DFT results

At the r²SCAN level, N-site-doped AlN (P63mc, [Sb]/([Sb]+[N]) = 2.78%, N_Sb = 1.3×10²¹ cm⁻³) (without spin-orbit coupling, periodic arrangement of neutral dopant atoms, undoped bulk r2SCAN cell dimensions) (remark: not checked against measurements) shows an energy shift upon doping of the lowest component of the split valence band maximum of -0.167 eV, a spectral weight of the lowest sublevel of the split valence band edge of 84 %, a doping-induced shift of the second-lowest sublevel of the split valence band edge of 1.408 eV and a weight of the second-lowest split VBM level in the spectral function of 10 %. According to r2SCAN on r2SCAN+rVV10 geometries, 2H-MoS2 (space group P63/mmc) with Zr replacing 2% of the Mo atoms (3.7×10²⁰ cm⁻³) (layered bulk crystal, periodic neutral dopants, pristine r2SCAN+rVV10 cell, no SOC) (remark: not checked against measurements; its carriers just fill a band of the ordered array, and might be free in a random alloy) has an energy shift upon doping of the lowest component of the split valence band maximum of -0.438 eV, a spectral weight of the lowest sublevel of the split valence band edge of 11 %, a doping-induced shift of the second-lowest sublevel of the split valence band edge of 0.083 eV and a weight of the second-lowest split VBM level in the spectral function of 87 %. According to LAK on r2SCAN geometries, MgZnO2 in space group Pmc2₁ with 3.12% Ce substitution on the Zn sublattice, 6.6×10²⁰ cm⁻³ (ordered-alloy model without spin-orbit coupling, periodic arrangement of neutral dopant atoms, undoped bulk r2SCAN cell dimensions) (remark: not checked against measurements) has an energy of the lowest minority-spin VBM-derived level relative to the undoped VBM of -0.076 eV, a spectral weight of the lowest-lying minority-spin level derived from the valence-band edge of 36 %, an energy of the second-lowest minority-spin VBM-derived level relative to the undoped VBM of 0.025 eV and a minority-spin spectral weight of the second-lowest level of the split valence band edge of 56 %. At the LAK on r2SCAN geometries level, SiGe:Be (F-43m, N_Be = 3.7×10²⁰ cm⁻³, 1.56% of Ge sites) (ordered-alloy model without spin-orbit coupling, periodic arrangement of neutral dopant atoms, undoped bulk r2SCAN cell dimensions) (remark: not checked against measurements) shows an energy shift upon doping of the lowest component of the split valence band maximum of -0.512 eV, a spectral weight of the lowest sublevel of the split valence band edge of 7 %, a doping-induced shift of the second-lowest sublevel of the split valence band edge of 0.121 eV and a weight of the second-lowest split VBM level in the spectral function of 92 %. At the HSE06 on r2SCAN geometries level, Cd-substituted SiGe (F-43m, Ge-site dopant fraction 6.25%, dopant concentration 1.5×10²¹ cm⁻³) (ordered-alloy model without spin-orbit coupling, periodic arrangement of neutral dopant atoms, undoped bulk r2SCAN cell dimensions) (remark: not checked against measurements) shows an energy shift upon doping of the lowest component of the split valence band maximum of -0.787 eV, a spectral weight of the lowest sublevel of the split valence band edge of 23 %, a doping-induced shift of the second-lowest sublevel of the split valence band edge of 0.547 eV and a weight of the second-lowest split VBM level in the spectral function of 73 %. According to LAK on r2SCAN geometries, heavily Cd-doped Si3Ge (P-4m2) with 2.08% substitution on the Si sublattice (7.5×10²⁰ cm⁻³) (ordered alloy, periodic neutral dopants, 2Si+2Ge neighbor site, undoped r2SCAN lattice parameters, site sym. mm2, w/o SOC) (remark: not checked against measurements; another form is close in energy, and other methods may prefer it; its carriers are neither clearly free nor bound; the valence band edge is ill-defined) has an energy of the lowest minority-spin VBM-derived level relative to the undoped VBM of -0.591 eV, a spectral weight of the lowest-lying minority-spin level derived from the valence-band edge of 14 %, an energy of the second-lowest minority-spin VBM-derived level relative to the undoped VBM of -0.395 eV, a minority-spin spectral weight of the second-lowest level of the split valence band edge of 24 %, a shift on doping of the third-lowest level into which the valence band edge splits, minority spin of 0.345 eV and a relative spectral weight of the third-lowest level of the split VB edge, minority spin of 35 %. According to r²SCAN, Zn2SnO4 (P4122) with Ge on 25% of the Sn sites (3.1×10²¹ cm⁻³) (periodic array of neutral dopants, at the undoped r2SCAN lattice, no spin-orbit coupling) (remark: not checked against measurements) has an energy shift upon doping of the lowest component of the split valence band maximum of -0.019 eV, a spectral weight of the lowest sublevel of the split valence band edge of 23 %, a doping-induced shift of the second-lowest sublevel of the split valence band edge of 0.029 eV, a weight of the second-lowest split VBM level in the spectral function of 51 %, an energy shift with doping of the third-lowest level split from the valence band edge of 0.088 eV and a percentage spectral weight of the third-lowest split VBM level of 23 %.